DFT results

formula; symmetry; system; theory; remark; result
MgCdZnHgSe4; Pmm2, no. 25; SL with (m, n) = (1, 1); PET-OMAD-S (machine-learned potential); -; formation energy -0.6 eV per atom
Ga2VPO8; P-4, no. 81; SL with (m, n) = (1, 1); MS0; -; electron effective mass 2.94 electron masses
SnPbBi2O4Cl2; Amm2, no. 38; -; PBEsol; -; electron effective mass 0.32 electron masses
Rb2InGaAs2H2; P3m1, no. 156; SL with (m, n) = (1, 1); MS0; doubtful: it includes the strain energy of another functional's geometry; formation energy -0.4 eV per atom